According to collision theory for hard spheres 5 Å across, Ir(acac) + HCl → IrH(acac)Cl (oxidative addition, gas phase) (acac: acetylacetonate) (remark: not checked against measurements; no saddle was found, and the real rate may be far lower; may be far slower at low pressure) has an upper-bound log₁₀[k∞(100 °C)/(cm³ molec⁻¹ s⁻¹)] of -9.4, an upper-bound log₁₀[k∞(200 °C)/(cm³ molec⁻¹ s⁻¹)] of -9.4, an upper-bound log₁₀[k∞(300 °C)/(cm³ molec⁻¹ s⁻¹)] of -9.3 and an upper-bound log₁₀[k∞(400 °C)/(cm³ molec⁻¹ s⁻¹)] of -9.3.

According to PBEsol on HSE06 geometries, the H_i–P_C complex in 4H-SiC (4H polytype, charge +1, spin 1/2, on the hexagonal site of C, about Cs symmetry, nucleus: Si with 3 C at 1.85 to 1.86 Å, 1 H at 1.95 Å and 1 P at 2.16 Å, 1.95 Å from the atom with the most spin) (remark: this charge is never the stable one) has a spin density integrated over the atom's Voronoi cell of 0.044 electrons.

According to r2SCAN + transition-state theory with r2SCAN vibrations, Ir-Si divacancy in IrSi (Pnma) (remark: this method missed its lab check on diffusion in compounds; the perfect crystal would probably distort at 0 K; a lower path may exist; the crystal distorts easily, so it may depend on the cell) has a base-10 logarithm of the c-axis defect diffusivity in cm²/s at 300 °C of -18.5.

According to rev-vdW-DF2, CH3C on a ScSi(010) surface terminated by both Sc and Si atoms (indexed with c < a < b) has a net QTAIM charge on the adsorbate of -1.71 e, a work-function difference between the surface with and without the adsorbate, one adsorbate per 1.16 nm² of 0.01 eV and a largest harmonic frequency of the adsorbed species of 2958 1/cm.

According to DD-PBE0, nitrogen incorporated in place of oxygen in an amorphous InGaZnO4 network quenched at 270 kelvin per picosecond (at an O site originally bonded to Ga at 1.89 Å, Zn at 2.04 Å, Zn at 2.04 Å, Zn at 2.10 Å) (remark: a learned potential made the glass; not checked against measurements, and a related check on crystals missed; a single hole may be bound too weakly; one site in one model; may include the glass's own relaxation) has a (0/+) donor level below the conduction band of 0.89 eV, a (−/0) acceptor level below the conduction band of 1.32 eV, a (0/+) donor level above the valence band of 2.50 eV and a (−/0) acceptor level above the valence band of 2.07 eV.

At the r2SCAN+rVV10 level, one CH4 molecule in porous OSG (SiCOH) with CH3/Si = 2/3 (Si27C18O45H54 cell) (at one cell's bottleneck, centred 2.79 Å from the nearest atom of the undisturbed glass, closest contact H to H 2.40 Å, at the transition state) (remark: the glass is a bond-switching model; what the saddle joins is unconfirmed; one of the path's saddles is unconfirmed, so the barrier may be too low; a lower path may be missing; the top is approximate, as no saddle converged) shows a 7th highest harmonic normal-mode frequency of the gas species with the glass network fixed of 1320 1/cm, a 8th highest harmonic normal-mode frequency of the gas species with the glass network fixed of 1310 1/cm, a 9th highest harmonic normal-mode frequency of the gas species with the glass network fixed of 1300 1/cm, a 10th highest harmonic normal-mode frequency of the gas species with the glass network fixed of 250 1/cm, a 11th highest harmonic normal-mode frequency of the gas species with the glass network fixed of 180 1/cm and a 12th highest harmonic normal-mode frequency of the gas species with the glass network fixed of 160 1/cm.

According to PBEsol on rescaled r2SCAN geometries, N bound to a monovacancy in Nb (Im-3m) (vacancies in equilibrium, under 1 bar of N2, if no compound forms) (remark: not checked against measurements; beyond the dilute limit, so only a formal value) has a base-10 logarithm of the solid solubility of nitrogen at 100 °C in atoms per matrix atom of -1.0 and a base-10 logarithm of the solid solubility of nitrogen at 400 °C in atoms per matrix atom of -1.9.

According to r2SCAN+rVV10, tBuNH2 adsorbed on Ru(0001), with a full layer of H in fcc hollows (coverage 0.99 per nm², intact) has a net atoms-in-molecules (Bader) charge on the adsorbate of 0.12 e and a work function change upon adsorption of -1.03 eV.

According to DFT (r2SCAN), F bound to a monovacancy in Cu (Fm-3m) (F next to 12 Cu, including the vacancy's formation, F taken from HF with release of H2) (remark: not checked against measurements; it has a very soft mode at the vacancy, so its vibrations are rough) has an E_sol (with ZPE) of 1.99 eV.

At the DFT (r2SCAN) level, the fcc Rh(111) / Mo-terminated A15 Mo3Si(001) junction (listed from the bottom up, matched at 15:4 surface cells, strained by up to 1.4%, each crystal's close-packed rows turned from the last one's by 14°) (remark: an idealized interface) shows a Bader charge transfer per unit area, bottom Rh (positive when this Rh donates electrons) of -6.4 e/nm² and a Bader net charge per unit area, upper Mo3Si of 6.4 e/nm².

According to ωB97X-D3(BJ), the product complex of the gas-phase silylation CoCp(CO)2 + SiH4 → Co(SiH3)(CO)2 + CpH (singlet) has a H-C internuclear distance for the bond formed in going from reactants to products of 1.10 Å and a Mayer bond order of the H–C bond formed in the reaction of 0.95.

At the ωB97M-V//ωB97X-D3(BJ) level, the gas-phase dissociation AlBr⁺ → Al⁺ + Br (remark: not checked against measurements) shows a reaction energy for dissociation at 0 K of 1.09 eV.

According to hybrid DFT (HSE06), oxygen vacancy near the interface of silicon (110) with SiO2 (3.5 Å into the amorphous SiO2 from interface 1, at a site bonded to 2 Si) (remark: one site in one model; one charge is only metastable; not converged with the cell's size; this method missed its lab check; includes rebonding) has a configuration-coordinate difference ΔQ between the +2 and 0 charge states of 12.3 amu^½ Å.

At the DFT-PBEsol level, polar orthorhombic (Pca21) ZrO2 with Si on 6.25% of the cation sites ((111) film at -1% biaxial strain, one quasi-random Zr30Si2O64 cell, single domain, axis 1 the long one and 3 along the polarization as counted from fluorite) (remark: not checked against measurements) shows a second-order elastic constant C44 of 70 GPa, a second-order elastic constant C55 of 34 GPa and a second-order elastic constant C66 of 89 GPa.

According to HSE06 on r2SCAN geometries, an O atom (bonded to 1 In, 1 Ga and 1 Zn; 3.48 Å from the defect) at interstitial H (charge -1; as a hydroxyl; nearest metals Zn at 2.5 Å, Ga at 2.5 Å, In at 2.8 Å, Zn at 2.8 Å and In at 3.0 Å) in amorphous indium gallium zinc oxide with an atomic ratio of In:Ga:Zn = 2:2:1 (remark: such values missed their lab check; a learned potential made the glass; metals trap two of the electrons, and in HSE06 such forms are almost never as stable as charge +1) has an electric quadrupole coupling constant C_Q of the O-17 nucleus of 5.52 MHz.

At the r2SCAN-D4//ωB97X-D3(BJ) level, dissociative electron attachment to gas-phase NbOCl3 yielding Cl⁻ and NbOCl2 (remark: not checked against measurements) shows a thermochemical threshold at 0 K of 1.04 eV.